Computed values

Within r²SCAN, D022 TaPd3 (I4/mmm) is found to have a phonon resistivity ρph perpendicular to c at room temperature of 8.998 μΩ·cm, a ρph(300 K) along c of 12.47 μΩ·cm, an electron-phonon interaction constant lambda of 0.181 and an electronic MFP λe (T = 300 K) of 16.05 nm.
Within HSE06+D3, AsAt3 (No. 148) (external pressure of 6 GPa) is found to have a calculated band gap of 1.60 eV.